Calculated properties

Pb2HfO6 (P21/c) was studied in r²SCAN+rVV10, where its K_0 equals 130 GPa.

Ni29Ir2O32 (C2/m) was studied in r²SCAN+U, where its K_0 equals 209 GPa.